First-principles data

ωB97M-V/SMD//B3LYP-D4 with no outer waters gives [Ir(SO4)(H2O)5]+ in aqueous media (octahedral, singlet, ligand bound by 1 sulfuryl O; ligand, in any protonation state: sulfate) an Ir IAO atomic charge of 1.37 e, a Σq_IAO over the SO4 ligand of -1.44 e, a mean net charge per inner-sphere water molecule in the intrinsic atomic orbital basis of 0.21 e and a q_IAO(most positive H) of 0.454 e.